First-principles data

At the PET-MAD, in a cluster expansion on structures that the potential relaxed and DFT didn't level, hexagonal Ti<sub>6</sub>PdSb<sub>2</sub> (#189) (pair: Pd Sb) (remark: or higher) shows a complete disordering temperature (MLIP-based cluster expansion) of 4000 K.

At the PET-OMATPES, in a cluster expansion on structures that the potential relaxed and DFT didn't level, tetragonal Mn<sub>2</sub>Rh<sub>4</sub>AlSi (#123) (pair: Al Mn) (remark: or higher) shows a complete disordering temperature (MLIP-based cluster expansion) of 4000 K.